DFT results

rVV10 gives Hf$_{2}$TiTe$_{6}$ (R$\bar{3}$) a formation energy of -0.71 eV atom⁻¹.